Computed values

Task: estimate the r2SCAN+rVV10 result for the reaction Al(CH3)2* + H* → AlCH3* + CH4(g) (elimination from an adsorbed fragment; the group's CH3 leaves with the other site's H) at two bonded surface atoms (Al-H and N-Al(CH3)2) on otherwise pristine AlN(10-10) surface (simulation box cross-sectional area: 1.23 nm2) (remark: the saddle covers only a later part of the step; the surface rearranged as it relaxed).
Answer: C-H distance at the transition state (a bond that the reaction forms) 1.38 Å, Al-C distance at the transition state (a bond that the reaction breaks) 3.23 Å, Al-H distance at the transition state (a bond that the reaction breaks) 2.63 Å and lower bound on the transition state's imaginary frequency 1054 cm-1

Q: What does r2SCAN+rVV10 give for the reaction B(C2H5)3(g) + H* → B(C2H5)2* + C2H6(g) (exchange with a surface group; the molecule's C atom bonds to the surface group's H atom, and the rest of the molecule stays on the surface) at a surface Ga atom on H-precovered GaN(0001) (H on 3 of every 4 surface atoms, 1.05 nm² slab cell)?
A: The C-H distance at the transition state (a bond that the reaction forms) is 1.44 Å, the B-C distance at the transition state (a bond that the reaction breaks) is 1.91 Å, the Ga-H distance at the transition state (a bond that the reaction breaks) is 1.93 Å and the lower bound on the transition state's imaginary frequency is 879 cm-1.